compound	theory	remark	adatom hop rate per path along the second-easiest diffusion direction at 25 °C [s⁻¹]	adatom hop rate per path along the second-easiest diffusion direction at 100 °C [s⁻¹]	adatom hop rate per path along the second-easiest diffusion direction at 250 °C [s⁻¹]	adatom hop rate per path along the second-easiest diffusion direction at 400 °C [s⁻¹]
a single Au adatom on bare AlN(10-10)	transition-state theory on HSE06//r2SCAN+rVV10 with r2SCAN+rVV10's prefactor	the same calculation in r2SCAN+rVV10 missed its lab check on barriers	28	4800	1.7e+06	4.3e+07
single Si adatom on uncoated GaN(10-10)	transition-state theory on r2SCAN+rVV10	this method missed its lab check on barriers; the adatom is metastable, as it's lower once it enters or rearranges the surface; the program warned about an electronic state	2.9e-23	3.2e-16	3.4e-08	0.00097
single In adatom on uncoated InP(110)	transition-state theory on rev-vdW-DF2 with r2SCAN+rVV10's prefactor	the same calculation in r2SCAN+rVV10 missed its lab check on barriers	5800	290000	2.4e+07	2.9e+08
single Cu adatom on the Rh(110) surface	transition-state theory on PBEsol	the same calculation in r2SCAN+rVV10 missed its lab check on barriers	2.7e-10	7.5e-06	0.88	560
single Si adatom on bare Si(100), with buckled dimers (p(2×2))	transition-state theory on PBEsol with r2SCAN+rVV10's prefactor	the same calculation in r2SCAN+rVV10 missed its lab check on barriers; probably depends on the cell's size	1.1e-06	0.0078	200	56000